Relaxed structures from a DFT study of an ordered monolayer of the amine C6H7N (R-NH2 → RNH2*, R = phenyl) on bare RuAl(110)

They can include metastable forms, forms that only their symmetry keeps from distorting, and reference structures, such as a clean host or a free molecule. Many lattices were held, and may come from another functional. Learned potentials proposed many of the starting structures, and made any amorphous part.

A slab (16 Al, 12 C, 14 H, 2 N and 16 Ru atoms), relaxed in rev-vdW-DF2 with the first 16 atoms held:
60
Lattice="-5.9535 4.2098 0 -5.9535 -4.2098 0 0 0 30" pbc="T T F"
Ru -5.954 -2.105 1
Ru -2.977 -2.105 1
Al -10.419 0 1
Al -7.442 0 1
Al -4.465 0 1
Al -1.488 0 1
Ru -5.954 2.105 1
Ru -2.977 2.105 1
Al -7.442 -2.105 3.105
Al -4.465 -2.105 3.105
Ru -8.93 0 3.105
Ru -5.954 0 3.105
Ru -2.977 0 3.105
Ru 0 0 3.105
Al -7.442 2.105 3.105
Al -4.465 2.105 3.105
Ru -5.959 -2.114 5.191
Al -10.416 -0.01 5.246
Al -4.464 -0.009 5.245
Ru -8.924 2.094 5.194
Ru -5.96 2.096 5.19
Ru -2.97 2.093 5.195
Al -7.437 -0.005 5.257
Al -1.483 -0.005 5.256
Al -4.485 -2.11 7.216
Al -4.486 2.102 7.215
Al -7.43 -2.108 7.271
Al -7.43 2.104 7.27
Ru -8.944 -0.01 7.403
Ru -2.993 -0.009 7.402
Ru -11.872 0.024 7.462
Ru -5.918 0.023 7.461
H -6.037 -0.492 9.177
H -6.037 3.716 9.176
H -9.529 -1.398 9.609
H -3.575 -1.395 9.612
N -9.235 -0.41 9.617
N -3.283 -0.407 9.617
C -5.572 -3.709 9.684
C -5.574 0.502 9.686
H -7.502 -2.793 9.973
H -7.504 1.416 9.973
H -8.35 -0.375 10.136
H -2.396 -0.369 10.134
C -10.234 0.387 10.27
C -4.282 0.39 10.27
C -6.501 -2.906 10.397
C -6.503 1.305 10.398
C -9.905 1.059 11.45
C -3.953 1.064 11.451
C -6.171 -2.224 11.566
C -6.173 1.989 11.566
H -8.902 0.936 11.872
H -2.95 0.942 11.872
C -4.887 -2.344 12.105
H -6.913 -1.587 12.057
C -4.889 1.871 12.105
H -6.916 2.627 12.056
H -4.615 -1.821 13.024
H -4.618 2.395 13.023

A slab (16 Al, 12 C, 14 H, 2 N and 16 Ru atoms), relaxed in rev-vdW-DF2 with the first 16 atoms held:
60
Lattice="11.907 0 0 0 4.2098 0 0 0 30" pbc="T T F"
Al 1.488 0 1
Al 4.465 0 1
Al 7.442 0 1
Al 10.419 0 1
Ru 0 2.105 1
Ru 2.977 2.105 1
Ru 5.954 2.105 1
Ru 8.93 2.105 1
Ru 0 0 3.105
Ru 2.977 0 3.105
Ru 5.954 0 3.105
Ru 8.93 0 3.105
Al 1.488 2.105 3.105
Al 4.465 2.105 3.105
Al 7.442 2.105 3.105
Al 10.419 2.105 3.105
Ru 0.006 2.096 5.197
Ru 2.971 2.096 5.196
Ru 5.959 2.096 5.197
Ru 8.924 2.096 5.196
Al 4.463 4.202 5.245
Al 10.416 4.202 5.243
Al 1.487 4.206 5.254
Al 7.439 4.206 5.254
Al 4.48 2.102 7.227
Al 10.431 2.102 7.227
Al 1.488 2.104 7.282
Al 7.44 2.105 7.282
Ru 11.873 0.027 7.448
Ru 2.994 4.202 7.396
Ru 8.946 4.203 7.395
Ru 5.921 0.028 7.452
H 0.081 3.709 9.164
H 6.04 3.714 9.166
H 3.581 2.807 9.614
H 9.527 2.816 9.614
N 3.289 3.795 9.615
N 9.239 3.805 9.614
C 5.579 0.499 9.678
C 11.534 0.495 9.677
H 1.563 1.398 9.961
H 7.51 1.416 9.964
H 2.403 3.833 10.132
H 8.352 3.849 10.13
C 4.288 0.385 10.265
C 10.241 0.391 10.262
C 0.561 1.292 10.387
C 6.509 1.3 10.39
C 3.961 1.057 11.447
C 9.917 1.069 11.441
C 0.236 1.98 11.554
C 6.181 1.982 11.561
H 2.959 0.932 11.87
H 8.914 0.952 11.864
H 0.983 2.613 12.043
C 4.898 1.862 12.102
C 10.859 1.871 12.094
H 6.924 2.617 12.051
H 4.628 2.383 13.022
H 10.591 2.397 13.012

A slab (16 Al, 12 C, 14 H, 2 N and 16 Ru atoms), relaxed in rev-vdW-DF2 with the first 16 atoms held:
60
Lattice="2.9768 8.4196 0 -5.9535 0 0 0 0 30" pbc="T T F"
Al -4.465 0 1
Al -1.488 0 1
Ru -2.977 2.105 1
Ru 0 2.105 1
Al -1.488 4.21 1
Al 1.488 4.21 1
Ru -2.977 6.315 1
Ru 0 6.315 1
Ru -2.977 0 3.105
Ru 0 0 3.105
Al -4.465 2.105 3.105
Al -1.488 2.105 3.105
Ru -2.977 4.21 3.105
Ru 0 4.21 3.105
Al -1.488 6.315 3.105
Al 1.488 6.315 3.105
Ru -2.975 2.102 5.205
Ru 0.005 2.083 5.203
Al -1.466 4.2 5.218
Al 1.468 4.199 5.223
Ru -2.973 6.321 5.193
Ru -0.007 6.312 5.192
Al -4.448 0.003 5.263
Al 1.48 8.416 5.254
Al 1.456 6.292 7.22
Al -4.464 2.09 7.283
Al -1.485 2.111 7.279
Ru -2.968 4.236 7.278
Al -1.462 6.34 7.281
Ru -0.014 4.195 7.447
Ru 2.962 8.413 7.386
Ru -2.929 0.02 7.515
H -0.127 7.854 9.147
H 2.381 6.983 9.497
N 2.667 7.969 9.603
C -2.604 0.461 9.687
N 0.076 4.188 9.71
H -0.024 3.178 9.861
H 1.056 4.444 9.863
H -4.55 1.324 10.038
H -2.467 3.606 10.107
H -2.415 7.951 10.148
C -1.324 0.294 10.294
C -3.557 1.167 10.471
C -0.814 4.908 10.568
C -2.13 4.457 10.708
H 0.644 6.386 11.182
C -0.375 6.013 11.302
C -1.028 0.843 11.547
C -3.273 1.686 11.73
C -2.962 5.049 11.657
H -3.959 4.64 11.832
H -0.03 0.694 11.967
C -1.232 6.629 12.221
C -1.996 1.536 12.278
H -4.046 2.229 12.281
C -2.523 6.136 12.419
H -0.869 7.486 12.792
H -3.182 6.591 13.162
H -1.754 1.951 13.259

A slab (20 Al, 12 C, 14 H, 2 N and 20 Ru atoms), relaxed in rev-vdW-DF2 with the first 20 atoms held:
68
Lattice="-8.9303 8.4196 0 -2.9768 -4.2098 0 0 0 30" pbc="T T F"
Ru -2.977 -2.105 1
Al -4.465 0 1
Al -1.488 0 1
Ru -8.93 2.105 1
Ru -5.954 2.105 1
Ru -2.977 2.105 1
Al -10.419 4.21 1
Al -7.442 4.21 1
Al -4.465 4.21 1
Ru -8.93 6.315 1
Al -4.465 -2.105 3.105
Al -1.488 -2.105 3.105
Ru -5.954 0 3.105
Ru -2.977 0 3.105
Ru 0 0 3.105
Al -7.442 2.105 3.105
Al -4.465 2.105 3.105
Ru -8.93 4.21 3.105
Ru -5.954 4.21 3.105
Al -7.442 6.315 3.105
Ru -2.977 -2.105 5.201
Al -7.412 -0.001 5.226
Al -4.492 -0.007 5.226
Al -1.473 0.001 5.216
Ru -8.925 2.094 5.201
Ru -5.953 2.112 5.196
Ru -2.981 2.093 5.201
Al -7.465 4.207 5.211
Ru -8.934 6.318 5.201
Al -10.415 4.209 5.264
Al -4.464 -2.106 7.293
Al -1.482 -2.082 7.284
Ru -2.977 0.003 7.29
Al -7.436 2.1 7.299
Al -4.475 2.101 7.291
Ru -5.959 4.207 7.275
Al -7.443 6.307 7.25
Ru -2.967 -4.193 7.432
Ru -5.955 -0.001 7.449
Ru -8.922 4.221 7.43
H -9.082 3.415 9.24
N -6.075 -0.092 9.702
N -11.666 4.162 9.658
H -8.715 7.355 9.811
H -5.934 -1.094 9.872
H -7.068 0.107 9.858
C -9.22 4.34 9.888
H -0.625 0.336 10.047
H -3.5 -0.547 10.197
H -7.109 4.511 10.268
C -10.514 4.725 10.298
C -5.238 0.69 10.548
C -8.104 4.845 10.58
C -3.902 0.313 10.747
H -6.785 2.124 11.019
C -5.745 1.825 11.191
C -10.667 5.664 11.322
H -2.741 -2.439 11.62
C -3.106 1.039 11.635
C -8.26 5.771 11.615
H -2.078 0.712 11.826
C -9.547 6.187 11.979
C -4.933 2.557 12.062
H -7.385 6.176 12.13
C -3.614 2.161 12.301
H -5.343 3.433 12.571
H -9.682 6.91 12.788
H -2.985 2.725 12.993

A slab (20 Al, 12 C, 14 H, 2 N and 20 Ru atoms), relaxed in rev-vdW-DF2 with the first 20 atoms held:
68
Lattice="2.9768 8.4196 0 -5.9535 4.2098 0 0 0 30" pbc="T T F"
Ru -2.977 2.105 1
Ru 0 2.105 1
Al -4.465 4.21 1
Al -1.488 4.21 1
Al 1.488 4.21 1
Ru -2.977 6.315 1
Ru 0 6.315 1
Al -1.488 8.42 1
Al 1.488 8.42 1
Ru -2.977 10.524 1
Ru 0 0 3.105
Al -1.488 2.105 3.105
Ru -2.977 4.21 3.105
Ru 0 4.21 3.105
Al -4.465 6.315 3.105
Al -1.488 6.315 3.105
Al 1.488 6.315 3.105
Ru -2.977 8.42 3.105
Ru 0 8.42 3.105
Al -1.488 10.524 3.105
Ru -0.003 2.103 5.193
Al -1.501 4.207 5.219
Ru -2.977 6.303 5.2
Ru 0.007 6.318 5.196
Al -4.444 8.42 5.228
Al -1.514 8.417 5.218
Al 1.505 8.421 5.225
Ru -2.984 10.533 5.199
Ru 0.001 10.515 5.201
Al -4.466 4.206 5.264
Al -1.495 10.515 7.245
Al -1.488 2.105 7.299
Ru -0.006 4.209 7.287
Al -4.472 6.328 7.256
Al -1.479 6.309 7.272
Al 1.495 6.311 7.305
Ru -0.002 8.412 7.289
Ru 0.002 0.008 7.433
Ru -2.974 4.231 7.426
Ru -2.963 8.425 7.442
H -3.178 3.413 9.22
N -5.737 4.215 9.659
N -3.072 8.174 9.671
H -2.79 7.192 9.77
H -4.081 8.222 9.842
H -2.832 11.623 9.839
C -3.287 4.329 9.886
H -0.429 8.185 9.997
H 2.343 8.857 10.032
H -1.179 4.393 10.3
C -4.568 4.739 10.307
C -2.163 4.759 10.611
C -2.347 8.982 10.598
C -0.952 8.863 10.688
C -4.698 5.642 11.366
H 1.834 5.736 11.378
C -3.028 9.867 11.445
C -0.259 9.613 11.637
H 0.258 1.769 11.669
C -2.296 5.641 11.686
H 0.828 9.515 11.714
C -3.568 6.092 12.058
H -1.413 5.989 12.228
C -2.318 10.626 12.382
C -0.933 10.498 12.486
H -3.683 6.792 12.888
H -2.856 11.318 13.033
H -3.355 2.677 13.211

A slab (20 Al, 12 C, 14 H, 2 N and 20 Ru atoms), relaxed in rev-vdW-DF2 with the first 20 atoms held:
68
Lattice="-8.9303 8.4196 0 -2.9768 -4.2098 0 0 0 30" pbc="T T F"
Ru -2.977 -2.105 1
Al -4.465 0 1
Al -1.488 0 1
Ru -8.93 2.105 1
Ru -5.954 2.105 1
Ru -2.977 2.105 1
Al -10.419 4.21 1
Al -7.442 4.21 1
Al -4.465 4.21 1
Ru -8.93 6.315 1
Al -4.465 -2.105 3.105
Al -1.488 -2.105 3.105
Ru -5.954 0 3.105
Ru -2.977 0 3.105
Ru 0 0 3.105
Al -7.442 2.105 3.105
Al -4.465 2.105 3.105
Ru -8.93 4.21 3.105
Ru -5.954 4.21 3.105
Al -7.442 6.315 3.105
Ru -2.972 -2.103 5.203
Al -1.512 0.007 5.196
Ru -8.941 2.107 5.201
Ru -5.958 2.096 5.207
Ru -2.967 2.131 5.202
Al -10.396 4.22 5.211
Ru -8.934 6.327 5.196
Al -4.443 0.016 5.252
Al -7.448 4.203 5.256
Al -4.485 4.209 5.253
Al -4.45 -2.108 7.277
Ru -0.013 -0.01 7.26
Al -7.481 2.019 7.276
Al -4.444 2.162 7.255
Al -10.414 6.282 7.316
Al -7.445 6.336 7.254
Ru -5.901 0.015 7.397
Ru -2.943 -0.006 7.418
Ru -8.916 4.193 7.439
Ru -6.033 4.156 7.432
H -8.754 4.893 9.245
H -3.078 0.852 9.282
H -6.22 4.842 9.275
N -5.673 0.125 9.607
H -10.756 3.493 9.669
C -8.221 3.964 9.666
C -6.797 3.967 9.728
C -3.237 -0.132 9.811
H -5.657 1.142 9.782
H -6.545 -0.219 10.017
H -1.132 -0.407 10.131
C -4.538 -0.532 10.18
C -2.128 -0.781 10.38
N -10.34 3.187 10.562
C -8.965 3.164 10.586
C -6.138 3.189 10.699
H -5.051 3.231 10.8
H -7.842 6.617 11.007
C -4.708 -1.596 11.068
C -2.302 -1.87 11.234
H -2.74 2.296 11.35
C -8.273 2.384 11.533
C -3.595 -2.272 11.578
C -6.879 2.409 11.592
H -10.372 6.009 11.636
H -8.843 1.768 12.233
H -3.744 -3.113 12.258
H -6.364 1.818 12.355

A slab (20 Al, 12 C, 14 H, 2 N and 20 Ru atoms), relaxed in rev-vdW-DF2 with the first 20 atoms held:
68
Lattice="2.9768 8.4196 0 -5.9535 4.2098 0 0 0 30" pbc="T T F"
Ru -2.977 2.105 1
Ru 0 2.105 1
Al -4.465 4.21 1
Al -1.488 4.21 1
Al 1.488 4.21 1
Ru -2.977 6.315 1
Ru 0 6.315 1
Al -1.488 8.42 1
Al 1.488 8.42 1
Ru -2.977 10.524 1
Ru 0 0 3.105
Al -1.488 2.105 3.105
Ru -2.977 4.21 3.105
Ru 0 4.21 3.105
Al -4.465 6.315 3.105
Al -1.488 6.315 3.105
Al 1.488 6.315 3.105
Ru -2.977 8.42 3.105
Ru 0 8.42 3.105
Al -1.488 10.524 3.105
Ru -2.971 2.103 5.201
Ru 0.002 2.082 5.226
Al -1.479 4.201 5.247
Al 1.464 4.188 5.212
Ru -2.993 6.315 5.206
Ru -0.012 6.319 5.177
Al -1.473 8.422 5.207
Ru -2.971 10.523 5.196
Al -4.457 4.21 5.256
Al 1.487 8.429 5.289
Al 1.467 6.315 7.14
Al -1.487 6.322 7.242
Al -1.477 10.546 7.237
Al -1.48 2.126 7.267
Al -4.486 6.264 7.309
Ru -2.98 8.38 7.285
Ru -2.942 4.231 7.406
Ru 0.052 4.212 7.394
Ru -0.029 8.444 7.471
Ru 2.912 8.385 7.59
C 0.662 5.864 9.235
C -0.133 7.113 9.314
H 0.134 4.879 9.391
N -3.149 8.935 9.439
H -4.084 4.076 9.546
C 2.043 5.927 9.495
C 0.534 8.373 9.548
C 2.005 8.418 9.594
C -3.204 11.389 9.603
N -3.072 4.032 9.717
H -2.765 3.065 9.837
H -1.13 6.977 9.753
H -3.639 8.129 9.839
H -2.226 9.028 9.873
H -0.542 0.833 10.163
H 0.011 9.117 10.169
H -2.272 11.325 10.176
H -4.352 6.186 10.576
C -2.637 4.887 10.752
C -3.407 6.007 11.104
H -0.869 3.728 11.192
C -1.452 4.619 11.45
C -2.977 6.857 12.124
H -3.591 7.717 12.406
C -1.023 5.482 12.458
C -1.775 6.61 12.795
H -0.093 5.268 12.99
H -1.44 7.279 13.589
